DFT results

compound	case	theory	remark	result
gas-phase negative ion formation via e⁻ + Si2H6 → Si2H5⁻ + H	-	r²SCAN-D4//ωB97X-D3(BJ)	not checked against measurements	thermochemical threshold at 0 K 1.87 eV
In-Zn-O in the amorphous phase (In:Zn at. ratio 1:1)	O atom (bonded to 3 In and 1 Zn; 3.51 Å from the defect) at interstitial H (charge +1; as a hydroxyl; nearest metals In at 2.6 Å, In at 2.6 Å, In at 2.7 Å, In at 2.8 Å and In at 2.8 Å)	r²SCAN	such values missed their lab check; a learned potential made the glass; includes a lasting rearrangement of the glass	¹⁷O quadrupolar coupling constant C_Q 1.84 MHz; EFG asymmetry parameter η 0.73